Calculated properties

Calculations on the etch step (*Ge)2(*SiH)GeH + H2O2(g) → (*Ge)(*SiH)GeH(OH) + *Ge(OH) (H2O2 breaking the Ge-Ge back bond) on Si₀.₅Ge₀.₅(100)-(2×1), with one H on each dimer atom (cell area 1.22 nm²) with r²SCAN+rVV10 (remark: this method missed its lab check on barriers; a higher saddle may lie on the way; a lower path may exist; a structure isn't fully relaxed; one random arrangement of the alloy; other bonds change too; the etchant has already bound at the start; the saddle may be that of another motion) yield a forward activation barrier from an intermediate state of 3.83 eV and a transition-state energy relative to the separated reactants of 0.32 eV.

With RPBE//r²SCAN+rVV10, we obtain for the reaction N-H* + W(NtBu)2(NMe2)2 → N-W(NtBu)2(NMe2)* + HNMe2 (first ligand exchange) on β-Si₃N₄ (0001) surface with NH₂ and NH densities of 6.0 and 6.0 nm⁻², respectively (surface supercell of 1.50 nm²) (remark: r2SCAN+rVV10 missed its lab check on barriers) an Ea from the adsorbed state of 1.99 eV, a transition-state energy relative to the separated reactants of 2.54 eV, a backward barrier from the adsorbed products of 0.59 eV and an overall reaction barrier, maximum energy rise from any state to a subsequent state, including product desorption of 2.54 eV.

Calculations on the etch step (*Si)2(*SiF)Si• + NF3(g) → (*Si)2(*SiF)SiF + NF2(g) (the dangling bond taking F from NF3) on F-terminated Si(100)-(2×1) (one F per dimer atom) (in-plane cell area of 1.18 nm²) with r²SCAN+rVV10 (remark: this method missed its lab check on barriers; semilocal DFT tends to lower or remove radicals' barriers) yield an Ea (from the adsorbed state) of 0.20 eV, a transition-state energy relative to the separated reactants of -0.06 eV, a backward barrier from the surface-bound products of 3.24 eV and an effective barrier (largest energy rise from an earlier to a later state along the pathway, including desorption) of 0.20 eV.

Calculations on the reaction O-[C3H9Si]* + Ir(acac)3 → O-Ir(acac)2* + [C3H9Si]acac (Ir(acac)3 = tris(acetylacetonato)iridium) at a full inhibitor layer of (dimethylamino)trimethylsilane (bound by SiMe3(NMe2) + H* → SiC3H9* + C2H7N; 0.7 per nm²) on methylated amorphous SiO2 (a model of SiOCH), with 2.8 Si-CH3 and 1.4 OH per nm² (1.45 nm² cell) with ωB97M-V//r²SCAN+rVV10 (remark: not checked against measurements; crowded by its periodic images; from a constrained structure, not a true saddle; one patch of a glass that a learned potential made; the slab may have a lower form) yield an activation barrier relative to the adsorbed state of 3.98 eV.

With r²SCAN+rVV10, we obtain for the reaction O-H* + (O)2Hf(NEtMe)2* → (O)3Hf(NEtMe)* + HNEtMe (later ligand exchange; following O-H* + Hf(NEtMe)4 → O-Hf(NEtMe)3* + HNEtMe and then O-H* + O-Hf(NEtMe)3* → (O)2Hf(NEtMe)2* + HNEtMe; the grafted Hf is bonded to three O of the surface) on hydroxylated monoclinic HfO₂(001) with 7.6×10¹⁴ cm⁻² bridging OH groups (surface supercell of 1.06 nm²) (remark: this method missed its lab check on barriers; may be largely strain) an activation energy of 0.85 eV, a backward barrier from the adsorbed products of 1.22 eV and an overall reaction barrier, maximum energy rise from any state to a subsequent state, including product desorption of 1.30 eV.

Calculations on the reaction NH3(g) → NH2* + H* (dissociative adsorption; NH2 goes to the Ga atom and H to the N atom) at two bonded surface atoms (bare Ga and bare N) on clean GaN(10-10), with one Al atom in the nearest like top site that isn't bonded to the site (1.32 nm² cell) with HSE06-D3(BJ)//r²SCAN+rVV10 (remark: r2SCAN+rVV10 missed its lab check on barriers; a higher saddle may lie on the way; the adsorbed state is at another site) yield an Ea from the adsorbed state of 1.20 eV.

With optB88-vdW//r²SCAN+rVV10, we obtain for the reaction O-H* + HfI4 → O-HfI3* + HI on amorphous Al₂O₃ with 7.2 OH per 100 Å² of surface (supercell area of 1.11 nm²) (remark: r2SCAN+rVV10 missed its lab check on barriers; a higher saddle may lie on the way; a lower path may exist; includes a surface proton's move; one patch of a glass that a learned potential made; other bonds change too; the slab has a lower form) an activation barrier relative to the adsorbed state of 0.77 eV.

With ωB97M-V//r²SCAN+rVV10, we obtain for the ligand transfer F* + BCl3 → Cl* + BFCl2, which hands Cl to a top Hf atom (originally bonded to 6 F) on HfF₄ in amorphous form (cell area 1.39 nm²) (remark: r2SCAN+rVV10 missed its lab check on barriers; a ligand has nearly transferred in the adsorbed state; a lower path may exist; much of the barrier may be the way back from a partly reacted state; one site of one small amorphous model) an Ea from the adsorbed state of 0.15 eV.

With ωB97M-V//r²SCAN+rVV10, we obtain for the reaction Si2H6(g) + H* → SiH3* + SiH4(g) (exchange with a surface group; the molecule's Si atom gives one of its own H atoms to the leaving group, and takes the surface's) at a surface Si atom on fully strained Si₀.₇₅Ge₀.₂₅(001)-(2×1) on the Si lattice, H-covered, in-plane strain −1.0% (surface supercell of 2.36 nm²) (remark: not checked against measurements; one random arrangement of the alloy) an Ea from the adsorbed state of 1.94 eV, a transition-state energy relative to the separated reactants of 1.44 eV, a backward barrier from the adsorbed products of 1.98 eV and an overall reaction barrier, maximum energy rise from any state to a subsequent state, including product desorption of 1.94 eV.

Calculations on the reaction C3H9Si* + H2O → C3H10OSi + H* at a full inhibitor layer of (dimethylamino)trimethylsilane (bound by SiMe3(NMe2) → SiC3H9* + C2H6N*; 1.3 per nm²) on clean TiSi₂(001) with the C54 structure (supercell area of 1.57 nm²) with rev-vdW-DF2//r²SCAN+rVV10 (remark: r2SCAN+rVV10 missed its lab check on layers' densities and losses; a higher saddle may lie on the way; the slab has a lower form) yield an activation barrier relative to the adsorbed state of 0.50 eV and a transition-state energy relative to the separated reactants of -0.15 eV.

Calculations on the reaction HfCpCl3 → C5H4Cl3Hf* + H* (by C-H scission; HfCpCl3 = trichloro(cyclopentadienyl)hafnium) on bare Ru(0001) (1.01 nm² cell) with r²SCAN+rVV10 (remark: this method missed its lab check on barriers; the adsorbed molecule has a nearly broken bond) yield an activation barrier relative to the adsorbed state of 1.04 eV.

Calculations on the reaction C2H5* → H* + C2H4(g) (β-hydride elimination; the group's β H atom goes to the Si atom that bore the alkyl) at two neighbouring top atoms (Si-C2H5 and Si-H) on 4H-SiC(0001), otherwise H-terminated (surface supercell of 0.98 nm²) with HSE06-D3(BJ)//r²SCAN+rVV10 (remark: not checked against measurements) yield an activation energy of 3.80 eV and a backward barrier from the adsorbed products of 2.39 eV.